Calculated properties

1. ordered Hg0.25Zn0.75S0.75Te0.25 (space group #160), uniaxially strained by -1.6% along [1-100]: r2SCANh+SOC E_strain 1.617 meV per atom, stress along the uniaxial loading direction (positive for tension) -1.134 GPa
2. Ag2CdSiSe4 (space group #121), uniaxially strained by +0.5% along [001]: rMS-RPBEl E_strain 0.044 meV per atom, stress along the uniaxial loading direction (positive for tension) 0.149 GPa
3. Si5C (space group #119), under biaxial strain of +0.75% in the (001) plane: PET-OMAD-S (machine-learned potential) E_strain 1.022 meV per atom, avg. in-plane stress (+ = tension) 1.309 GPa
4. Mg4HgS2Se3 (space group R3m), +1.2% shear strain between [11-20] and [0001]: DFT (PBEsol) E_strain 0.156 meV per atom, shear stress component 0.165 GPa
5. Sr2CuInO3S (space group #129), +1.6% (001) biaxial strain, out-of-plane dimension fixed: DFT (PBEsol) E_strain 5.866 meV per atom, avg. in-plane stress (+ = tension) 3.551 GPa
6. hexagonal InGaO3 (space group #194), under +2.25% shear between [0001] and [11-20]: DFT (r2SCAN) E_strain 1.849 meV per atom, shear stress component 2.288 GPa
7. Al2SiTe (space group #122), under +2.25% shear between [001] and [100]: DFT (LDA) E_strain 1.545 meV per atom, shear stress component 0.860 GPa
8. Ca4Si2Se7S (space group Pm), +0.8% biaxial strain in the (100) plane: DFT (PBEsol) E_strain 0.622 meV per atom, avg. in-plane stress (+ = tension) 0.500 GPa